* 4H-SiC(0001) covered by InP3: r2SCAN interface energy E_int 1.58 J m-2
* Cu(110)/ML α-In2Se3 (tetrahedral In down) contact: r2SCAN+rVV10 with HSE06 band edges (remark: this method failed a lab check: a barrier's change between two contacts, against spectra) n-type barrier height 0.183 eV, p-type barrier height 1.355 eV
* P21212 Pd7Se4(100) on P-421m BaSe3(001): r2SCAN+rVV10 with HSE06 band edges (remark: this method failed a lab check: a barrier's change between two metals on one substrate) n-type barrier height 0.90 eV, p-type barrier height 0.96 eV
* BP(001) covered by HfSi: r2SCAN with HSE06 band edges (remark: this method failed a lab check: a barrier's change between two contacts on one III–V crystal; this method failed a lab check: a barrier's change between two nitrides or other such compounds on Si or Ge) n-type barrier height 0.96 eV, p-type barrier height 0.99 eV
* β-Ga2O3/β-Al1.25In0.5Ga0.25O3 heterojunction grown on β-Al0.5Ga1.5O3(010): a dielectric-dependent hybrid with spin–orbit coupling CBO (β-Al1.25In0.5Ga0.25O3 − β-Ga2O3) 0.343 eV, calculated energy gap of β-Ga2O3 5.159 eV, calculated energy gap of β-Al1.25In0.5Ga0.25O3 5.639 eV
* Ge_Si at the TiSi(101)/Si(001) interface, impurity sheet density 1.69×10¹⁴ cm⁻²: r2SCAN (remark: an idealized interface; this method failed its lab check) site energy when replacing silicon in the interior of TiSi, with the main interface site taken as zero 0.38 eV
* LiNbO2(0001) covered by FeNi3(111): r2SCAN+rVV10 (remark: this method failed a lab check: work of separation) ideal work of separation 1.03 J m-2
* Ag3Ni on amorphous Al2O3: r2SCAN (remark: a learned potential made the glass) work function of the separated electrode 4.210 eV, work per unit area to separate the interface without relaxation 0.663 J m-2